First-principles data

When Os8Y3B6 (Fmmm, orthorhombic) is calculated with DFT-r2SCAN, the average QTAIM atomic volume of Y is 13.8 Å^3, the average QTAIM atomic volume of Os is 17.5 Å^3 and the average QTAIM atomic volume of B is 8.2 Å^3.
When Sn3As (Pmm2) is calculated with r2SCAN+rVV10, the average QTAIM atomic volume of Sn is 26.1 Å^3 and the average QTAIM atomic volume of As is 27.5 Å^3.
When MoSAt (F-43m, cubic) is calculated with r2SCAN+rVV10, the average QTAIM atomic volume of Mo is 14.3 Å^3, the average QTAIM atomic volume of S is 24.7 Å^3 and the average QTAIM atomic volume of At is 35.4 Å^3.
We ran DFT-r2SCAN on WSr2NaO6 (P21/c, monoclinic) and found that its average QTAIM atomic volume of Na is 7.6 Å^3, its average QTAIM atomic volume of Sr is 16.6 Å^3, its average QTAIM atomic volume of W is 8.5 Å^3 and its average QTAIM atomic volume of O is 14.9 Å^3.
When Ba2ZrW2N6 (R-3m) is calculated with DFT-r2SCAN, the average QTAIM atomic volume of Ba is 26.2 Å^3, the average QTAIM atomic volume of Zr is 10.7 Å^3, the average QTAIM atomic volume of W is 15.1 Å^3 and the average QTAIM atomic volume of N is 17.4 Å^3.
When Al4Pt3Y2Ge (P-4m2, tetragonal) is calculated with DFT-r2SCAN, the average QTAIM atomic volume of Y is 15.8 Å^3, the average QTAIM atomic volume of Pt is 33.5 Å^3, the average QTAIM atomic volume of Al is 7.2 Å^3 and the average QTAIM atomic volume of Ge is 23.6 Å^3.
When Al2NiDy (Cmcm, orthorhombic) is calculated with DFT-r2SCAN, the average QTAIM atomic volume of Dy is 17.4 Å^3, the average QTAIM atomic volume of Ni is 26.3 Å^3 and the average QTAIM atomic volume of Al is 13.3 Å^3.
When ordered RbI0.2Br0.8 (Immm, orthorhombic) is calculated with r2SCAN+rVV10, the average QTAIM atomic volume of Rb is 30.0 Å^3, the average QTAIM atomic volume of I is 60.8 Å^3 and the average QTAIM atomic volume of Br is 49.8 Å^3.
We ran DFT-r2SCAN on Ni6FeV (P4/mmm, tetragonal) and found that its average QTAIM atomic volume of V is 9.0 Å^3, its average QTAIM atomic volume of Fe is 10.2 Å^3 and its average QTAIM atomic volume of Ni is 11.3 Å^3.
We ran r2SCAN+rVV10 on Ba6Te5 (C2/m, monoclinic) and found that its average QTAIM atomic volume of Ba is 34.1 Å^3 and its average QTAIM atomic volume of Te is 56.8 Å^3.
When In3PO4 (P63) is calculated with DFT-r2SCAN, the average QTAIM atomic volume of In is 28.2 Å^3, the average QTAIM atomic volume of P is 2.8 Å^3 and the average QTAIM atomic volume of O is 14.4 Å^3.
When RuLiK2F6 (I4/mmm, tetragonal) is calculated with DFT-r2SCAN, the average QTAIM atomic volume of K is 17.4 Å^3, the average QTAIM atomic volume of Li is 3.0 Å^3, the average QTAIM atomic volume of Ru is 11.8 Å^3 and the average QTAIM atomic volume of F is 13.5 Å^3.
When Cu3Pd2La2 (C2/m, monoclinic) is calculated with DFT-r2SCAN, the average QTAIM atomic volume of La is 22.4 Å^3, the average QTAIM atomic volume of Pd is 23.2 Å^3 and the average QTAIM atomic volume of Cu is 16.6 Å^3.
When Mo2SmCsO8 (P-3m1, trigonal) is calculated with DFT-r2SCAN, the average QTAIM atomic volume of Cs is 36.9 Å^3, the average QTAIM atomic volume of Sm is 16.1 Å^3, the average QTAIM atomic volume of Mo is 11.7 Å^3 and the average QTAIM atomic volume of O is 20.2 Å^3.
We ran DFT-r2SCAN on Pd4La2GeSi3 (P-4m2, tetragonal) and found that its average QTAIM atomic volume of La is 20.9 Å^3, its average QTAIM atomic volume of Pd is 20.1 Å^3, its average QTAIM atomic volume of Ge is 16.7 Å^3 and its average QTAIM atomic volume of Si is 16.0 Å^3.
When Ca2NiIr4Ge3 (P-4m2) is calculated with DFT-r2SCAN, the average QTAIM atomic volume of Ca is 12.8 Å^3, the average QTAIM atomic volume of Ni is 13.0 Å^3, the average QTAIM atomic volume of Ir is 22.8 Å^3 and the average QTAIM atomic volume of Ge is 14.9 Å^3.
When CrPd3Te8 (C2/m, monoclinic) is calculated with r2SCAN+rVV10, the average QTAIM atomic volume of Pd is 18.2 Å^3, the average QTAIM atomic volume of Cr is 12.2 Å^3 and the average QTAIM atomic volume of Te is 29.1 Å^3.
We ran DFT-r2SCAN on Ga4Ni2La (Pnma, orthorhombic) and found that its average QTAIM atomic volume of La is 22.3 Å^3, its average QTAIM atomic volume of Ni is 15.4 Å^3 and its average QTAIM atomic volume of Ga is 16.3 Å^3.
We ran DFT-r2SCAN on Ir3Rh3W2 (Pm, monoclinic) and found that its average QTAIM atomic volume of W is 12.5 Å^3, its average QTAIM atomic volume of Rh is 13.8 Å^3 and its average QTAIM atomic volume of Ir is 15.8 Å^3.
When GaNiLa3 (C2/m, monoclinic) is calculated with DFT-r2SCAN, the average QTAIM atomic volume of La is 26.0 Å^3, the average QTAIM atomic volume of Ni is 24.5 Å^3 and the average QTAIM atomic volume of Ga is 28.6 Å^3.
We ran DFT-r2SCAN on SnZrSc2N (P4/mmm, tetragonal) and found that its average QTAIM atomic volume of Sc is 11.6 Å^3, its average QTAIM atomic volume of Zr is 16.5 Å^3, its average QTAIM atomic volume of Sn is 35.6 Å^3 and its average QTAIM atomic volume of N is 13.7 Å^3.
When C7H4EuO5P (Pna21) is calculated with r2SCAN+rVV10, the average QTAIM atomic volume of Eu is 15.3 Å^3, the average QTAIM atomic volume of H is 5.5 Å^3, the average QTAIM atomic volume of C is 10.3 Å^3, the average QTAIM atomic volume of P is 3.4 Å^3 and the average QTAIM atomic volume of O is 17.2 Å^3.
When TiCu2F8 (C2/m, monoclinic) is calculated with r2SCAN+U+rVV10, the average QTAIM atomic volume of Cu is 9.2 Å^3, the average QTAIM atomic volume of Ti is 6.5 Å^3 and the average QTAIM atomic volume of F is 13.1 Å^3.
When Re2Y5O12 (C2/m, monoclinic) is calculated with DFT-r2SCAN, the average QTAIM atomic volume of Y is 12.5 Å^3, the average QTAIM atomic volume of Re is 10.2 Å^3 and the average QTAIM atomic volume of O is 13.8 Å^3.
When Y2Au3Ga4Al (P-4m2) is calculated with DFT-r2SCAN, the average QTAIM atomic volume of Y is 16.3 Å^3, the average QTAIM atomic volume of Au is 26.2 Å^3, the average QTAIM atomic volume of Ga is 17.5 Å^3 and the average QTAIM atomic volume of Al is 10.6 Å^3.
When Pd12Hf3Y (P4/mmm, tetragonal) is calculated with DFT-r2SCAN, the average QTAIM atomic volume of Y is 13.1 Å^3, the average QTAIM atomic volume of Hf is 12.5 Å^3 and the average QTAIM atomic volume of Pd is 17.2 Å^3.
When paraguanajuatite (bismuth(III) selenide) is calculated with r2SCAN+rVV10, the average QTAIM atomic volume of Bi is 24.2 Å^3 and the average QTAIM atomic volume of Se is 32.3 Å^3.
When Sr4Ti3TaO12 (Im-3m) is calculated with r2SCAN+U, the average QTAIM atomic volume of Sr is 15.8 Å^3, the average QTAIM atomic volume of Ti is 6.9 Å^3, the average QTAIM atomic volume of Ta is 8.7 Å^3 and the average QTAIM atomic volume of O is 12.8 Å^3.
When Bi2SbSe4 (C2/m, monoclinic) is calculated with r2SCAN+rVV10, the average QTAIM atomic volume of Bi is 25.1 Å^3, the average QTAIM atomic volume of Sb is 25.0 Å^3 and the average QTAIM atomic volume of Se is 33.6 Å^3.
We ran DFT-r2SCAN on ScAg3 (Pm-3n) and found that its average QTAIM atomic volume of Sc is 11.3 Å^3 and its average QTAIM atomic volume of Ag is 20.4 Å^3.
We ran DFT-r2SCAN on strontium magnesium tantalate (Sr3MgTa2O9) (P-3m1, trigonal) and found that its average QTAIM atomic volume of Sr is 16.3 Å^3, its average QTAIM atomic volume of Mg is 4.4 Å^3, its average QTAIM atomic volume of Ta is 8.7 Å^3 and its average QTAIM atomic volume of O is 13.5 Å^3.
We ran r2SCAN+rVV10 on Pu2BiK3Se6 (C2/m, monoclinic) and found that its average QTAIM atomic volume of K is 21.5 Å^3, its average QTAIM atomic volume of Bi is 24.0 Å^3, its average QTAIM atomic volume of Pu is 21.9 Å^3 and its average QTAIM atomic volume of Se is 38.0 Å^3.